First-principles data

r²SCAN+rVV10 predicts that Sc2Si4O11 in P-1 (at 1.5 GPa) (remark: doubtful) has a hole mass (harmonic mean over directions) of 5.580 m_e.

DFT (r2SCAN) predicts that Cd2Mg3S3Se2 in Imm2 (+0.8% biaxial strain in the (010) plane) (remark: doubtful) has a hole mass (harmonic mean over directions) of 0.557 m_e.

DFT (LDA) predicts that a 2D sheet of WMoO6 (+0.8% biaxial strain in its plane) has a hole mass (harmonic mean over directions) of 1.210 m_e.

DFT-PBEsol predicts that NaSe (disodium diselenide) in Cmce has a hole mass (harmonic mean over directions) of 0.910 m_e, a shear modulus (Hill average) of 9.77 GPa, a Young's modulus (Hill average) of 25.50 GPa, a Poisson's ratio (Hill average) of 0.304 and a longitudinal speed of sound in a polycrystal of 3.098 km/s.

rVV10 predicts that C6HI2N3O6 in C2 (remark: doubtful) has a hole mass (harmonic mean over directions) of 4.500 m_e.

optB88-vdW gives CsLuCdTe3 in Cmcm a hole mass (harmonic mean over directions) of 0.340 m_e.

DFT (r2SCAN) predicts that Li2MgI4 in Cmmm (remark: doubtful: two programs disagree under PBEsol) has a hole mass (harmonic mean over directions) of 0.763 m_e.

TASK predicts that SrMoWS6 in C2/c (remark: doubtful) has a hole mass (harmonic mean over directions) of 0.702 m_e.

DFT (r2SCAN) predicts that MgHgSi2As4 in Aem2 (remark: doubtful) has a hole mass (harmonic mean over directions) of 0.216 m_e.

DFT-PBEsol gives CuFeBr2I2 in P1 (-2% biaxial strain in the (010) plane) a hole mass (harmonic mean over directions) of 1.309 m_e, a largest spin moment on one atom of 3.459 μB, an energy relative to the unstrained cell of 1.820 meV/atom and a mean in-plane stress, positive in tension of -0.478 GPa.

DFT (LDA) gives GaBr2I in C2/m (remark: doubtful) a hole mass (harmonic mean over directions) of 1.449 m_e.

DFT (r2SCAN) gives LuAl2GaN4 in Cmmm a hole mass (harmonic mean over directions) of 0.600 m_e.

rVV10 gives TaNbI6Br2 in C2 (+0.75% uniaxial strain along [010]) (remark: doubtful) a hole mass (harmonic mean over directions) of 0.759 m_e.

DFT-PBEsol predicts that Cd2ZnS2Se in P3m1 (at 1.5 GPa) has a hole mass (harmonic mean over directions) of 0.259 m_e.

TPSS predicts that marcasite iron disulphide in Pnnm (+2.4% uniaxial strain along [010]) has a hole mass (harmonic mean over directions) of 0.940 m_e, an energy relative to the unstrained cell of 8.825 meV/atom and a uniaxial stress, positive in tension of 8.536 GPa.

HISS gives Sr2ZrHfO6 in Fm-3m (remark: doubtful) a hole mass (harmonic mean over directions) of 1.196 m_e.

DFT (r2SCAN) gives CaCoF5 in Immm (remark: doubtful) a hole mass (harmonic mean over directions) of 8.277 m_e.

rev-vdW-DF2 predicts that ZrMo2S8 in P-3m1 has a hole mass (harmonic mean over directions) of 0.677 m_e.

DFT-PBEsol predicts that SbInF6 in R-3 (-2.25% biaxial strain in the (0001) plane, other dimensions held) (remark: doubtful) has a hole mass (harmonic mean over directions) of 1.601 m_e.

mBJ gives MgZnGa4O8 in Amm2 (remark: doubtful) a hole mass (harmonic mean over directions) of 2.401 m_e.

DFT (r2SCAN) gives GdAgOS in P4/nmm (on the lattice of GdAgOSe) a hole mass (harmonic mean over directions) of 0.654 m_e and a largest spin moment on one atom of 6.926 μB.

DFT (r2SCAN) predicts that LuOH in R-3m has a hole mass (harmonic mean over directions) of 0.818 m_e, a shear modulus (Hill average) of 60.66 GPa, a Young's modulus (Hill average) of 157.9 GPa, an elastic constant C11 of 231.1 GPa and an elastic constant C12 of 104.3 GPa.

SCAN gives α-PbO2-type tin(IV) oxide in Pbcn (-1.5% biaxial strain in the (100) plane) (remark: doubtful) a hole mass (harmonic mean over directions) of 1.564 m_e.

hybrid DFT (HSE06) predicts that BaSrYNbO6 in I-4 (remark: doubtful: two programs disagree under PBEsol) has a hole mass (harmonic mean over directions) of 2.832 m_e.